NiPdCoMn in Pmm2, +1% isotropic strain within the (010) plane by PBEsol => longest distance from Mn to its first shell of neighbours 2.829 Å, strain normal to the (010) plane -1.215 %
CoMn$_{2}$O$_{3}$ in Immm, -2.4% isotropic strain within the (001) plane by PBEsol => longest distance from Mn to its first shell of neighbours 2.139 Å, strain normal to the (001) plane 3.068 %